First-principles data

With r2SCAN, we obtain for KZnBe3F9 (P-6c2) a formation energy of -3.28 eV/atom.
With r²SCAN + spin-orbit coupling, we obtain for conduction electrons in inverse perovskite rubidium auride oxide (remark: The undoped crystal's own electrons and holes change the coefficient by 10 μV/K or more up to 10¹⁸ per cm³ at 300 K, up to 10²⁰ at 600 K and up to 10²⁰ at 900 K, and the second set's often at heavier doping and lower temperature too. Those values hang on the gap, and on giving electrons and holes the same relaxation time. r2SCAN usually makes a gap too narrow. HSE06 gives these bands a gap of 0.94 eV) a Seebeck coefficient at 300 K (doping 1e+18 per cm³) of -249 μV/K, a Seebeck coefficient at 300 K (doping 1e+19 per cm³) of -261 μV/K, a Seebeck coefficient at 300 K (doping 1e+20 per cm³) of -109 μV/K and a Seebeck coefficient at 300 K (doping 1e+21 per cm³) of -32 μV/K.